1. HCO adsorbed on Ir(111) precovered with 1.9 hfac per nm², 1.61 nm² cell, hfac: hexafluoroacetylacetonate: r2SCAN+rVV10//rev-vdW-DF2 (remark: the same calculation in rev-vdW-DF2 missed its lab check on clean surfaces; the clean surface's cell may differ in width) change in adsorption energy relative to the clean surface (positive = weaker binding) 0.06 eV
2. MoI4 adsorbed on Si-terminated Mo3Si(110) precovered with 3.7 N(CH3)2 per nm², 1.35 nm² cell: optB88-vdW//rev-vdW-DF2 (remark: the same calculation in rev-vdW-DF2 missed its lab check on clean surfaces; the layer rearranges into a higher form than its reference, and a lower one may exist; it may split as it lands; the search may have missed a lower arrangement of the layer) change in adsorption energy relative to the clean surface (positive = weaker binding) 2.35 eV
3. atomic I adsorbed on Ru(0001) precovered with 1.3 dmpd per nm², 1.59 nm² cell, dmpd: 2,4-dimethylpentadienyl: optB88-vdW//rev-vdW-DF2 (remark: the same calculation in rev-vdW-DF2 missed its lab check on clean surfaces; the clean surface's cell may differ in width) change in adsorption energy relative to the clean surface (positive = weaker binding) 0.01 eV
4. SiH2I2 adsorbed on Si-terminated IrSi(011) (axes b < a < c) precovered with 8.9 Cl per nm², 1.57 nm² cell: r2SCAN+rVV10//rev-vdW-DF2 (remark: the same calculation in rev-vdW-DF2 missed its lab check on clean surfaces; it may split as it lands; an adsorbed state may be short-lived; it binds differently on the clean surface) change in adsorption energy relative to the clean surface (positive = weaker binding) 0.42 eV
5. adsorbed H2O2 on Rh(111) with preadsorbed O at 11.9 atoms/nm², 1.01 nm² cell: rev-vdW-DF2 (remark: this method missed its lab check on clean surfaces; an adsorbed state may be short-lived) change in adsorption energy relative to the clean surface (positive = weaker binding) -0.02 eV
6. SiHCl2 on CoSi(100) with mixed Co/Si termination and an iPr-amd precoverage of 1.3 per nm², 1.56 nm² cell, iPr-amd: N,N'-diisopropylacetamidinate: rev-vdW-DF2 (remark: this method missed its lab check on clean surfaces; the clean surface's cell may differ in width) change in adsorption energy relative to the clean surface (positive = weaker binding) -0.25 eV
7. TiBr4 adsorbate on a C54-type TiSi2(111) slab with Si termination and 8.8 preadsorbed CH3 per nm², 1.36 nm² cell: rev-vdW-DF2 (remark: this method missed its lab check on clean surfaces; the surface itself rearranges; an adsorbed state may be short-lived; may include a further rebuilding of the surface; it binds differently on the clean surface) change in adsorption energy relative to the clean surface (positive = weaker binding) 0.47 eV
8. CH3 adsorbed on Al-terminated θ-CuAl2(001) precovered with 3.8 (Cp) per nm², 1.83 nm² cell: RPBE//rev-vdW-DF2 (remark: the same calculation in rev-vdW-DF2 missed its lab check on clean surfaces; the surface itself rearranges; the search may have missed a lower arrangement of the layer; the clean surface's cell may differ in width) change in adsorption energy relative to the clean surface (positive = weaker binding) 0.73 eV
9. WOF4 adsorbed on the F-precovered (14.5 nm⁻²), Si-terminated (112) surface of tetragonal WSi2, 1.24 nm² cell: rev-vdW-DF2 (remark: this method missed its lab check on clean surfaces; the surface itself rearranges; the layer has a lower arrangement that the search missed; may include a further rebuilding of the surface; it binds differently on the clean surface) change in adsorption energy relative to the clean surface (positive = weaker binding) 0.05 eV
10. SiHCl3 on Si-terminated MnP-type RhSi(011) (cell axes b < a < c) pre-covered with 7.6 Cl/nm², 1.58 nm² cell: RPBE//rev-vdW-DF2 (remark: the same calculation in rev-vdW-DF2 missed its lab check on clean surfaces; it binds differently on the clean surface) change in adsorption energy relative to the clean surface (positive = weaker binding) -0.05 eV
11. MoCp(CO)2(NO) adsorbed on Mo(110) precovered with 6.8 O per nm², 1.75 nm² cell: RPBE//rev-vdW-DF2 (remark: the same calculation in rev-vdW-DF2 missed its lab check on clean surfaces; an adsorbed state may be short-lived; it may split as it lands) change in adsorption energy relative to the clean surface (positive = weaker binding) 0.86 eV
12. SiH3SiHSiH3 at the Si-terminated (111) surface of CoSi2 precovered by 0.7 iPr-dad per nm², 1.49 nm² cell, iPr-dad: 1,4-diisopropyl-1,4-diazabutadiene: r2SCAN+rVV10//rev-vdW-DF2 (remark: the same calculation in rev-vdW-DF2 missed its lab check on clean surfaces; a pose with a barely broken bond is lower; an adsorbed state may be short-lived; a bond is so stretched that an adsorbate may be little more than its pieces; the clean surface was searched harder than the layer; the clean surface's cell may differ in width) change in adsorption energy relative to the clean surface (positive = weaker binding) 0.55 eV
13. Ru(tmm)(CO)3 adsorbed on Al-terminated RuAl(100) precovered with 14.9 Al per nm², 1.61 nm² cell, tmm: trimethylenemethane: RPBE//rev-vdW-DF2 (remark: the same calculation in rev-vdW-DF2 missed its lab check on clean surfaces; the surface itself rearranges; an adsorbed state may be short-lived; the layer is metastable; it binds differently on the clean surface) change in adsorption energy relative to the clean surface (positive = weaker binding) 0.69 eV
14. SiCl4* on Si-precovered Ni-terminated δ-Ni2Si(100) (cell axes ordered b < a < c, 13.4 Si per nm²), 1.05 nm² cell: r2SCAN+rVV10//rev-vdW-DF2 (remark: the same calculation in rev-vdW-DF2 missed its lab check on clean surfaces; it binds differently on the clean surface) change in adsorption energy relative to the clean surface (positive = weaker binding) 0.70 eV
15. H2 adsorbate on the Si-terminated (011) surface of PtSi (axis setting b < a < c) precovered with 12.7 Pt atoms per nm², 1.58 nm² cell: r2SCAN+rVV10//rev-vdW-DF2 (remark: the same calculation in rev-vdW-DF2 missed its lab check on clean surfaces; the surface itself rearranges; the layer rearranges into a lower form than its reference; it may split as it lands; an adsorbed state may be short-lived; the layer is metastable; it binds differently on the clean surface) change in adsorption energy relative to the clean surface (positive = weaker binding) -0.27 eV
16. Ni(dmap)2 adsorbed on Ni/Si-terminated NiSi(111) precovered with 13.0 Si per nm², 1.54 nm² cell, dmap: 1-dimethylamino-2-propoxide: r2SCAN+rVV10//rev-vdW-DF2 (remark: the same calculation in rev-vdW-DF2 missed its lab check on clean surfaces; an adsorbed state may be short-lived; the search may have missed a lower arrangement of the layer; the clean surface was searched harder than the layer; it binds differently on the clean surface) change in adsorption energy relative to the clean surface (positive = weaker binding) 3.18 eV
17. SiH3N(CH3)2 adsorbate on the Si termination of NbSi2(10-12) with an existing CH3 adlayer (7.8 CH3 nm⁻²), 1.53 nm² cell: optB88-vdW//rev-vdW-DF2 (remark: the same calculation in rev-vdW-DF2 missed its lab check on clean surfaces; the surface itself rearranges; an adsorbed state may be short-lived; it may split as it lands; may include a further rebuilding of the surface; it binds differently on the clean surface) change in adsorption energy relative to the clean surface (positive = weaker binding) 1.03 eV
18. Al(C2H5)3 on Al/Sc-terminated Al3Sc(111) in the presence of preadsorbed iodine (5.2 × 10¹⁴ atoms/cm²), 1.16 nm² cell: RPBE//rev-vdW-DF2 (remark: the same calculation in rev-vdW-DF2 missed its lab check on clean surfaces; it binds differently on the clean surface) change in adsorption energy relative to the clean surface (positive = weaker binding) 0.46 eV